Simulation summary

r2SCAN meta-GGA gives LiGdCu2Sb2 (P3m1) a heat of formation of -0.64 eV per atom. r2SCAN meta-GGA predicts that BaTiN2 (P4/nmm) has a heat of formation of -1.52 eV per atom. r2SCAN+rVV10 gives monoclinic rubidium silver hafnium telluride (RbAgHfTe₃) (P2₁/m, #11) a heat of formation of -0.91 eV per atom. r2SCAN meta-GGA gives cubic scandium copper gallium antimonide (Sc₁₆Cu₃₂Ga₁₅Sb) (Im3̄m, #229) (NSP calculation) a heat of formation of -0.40 eV per atom.